Crystal; Space group; System; Functional; DOS near E_F (about ±0.2 eV) [states/eV per atom]
trigonal Zr₂Ni₄GaSb; P3̄m1, #164; (101̄0) surface, 10.7-Å-thick slab; mTASK; 0.622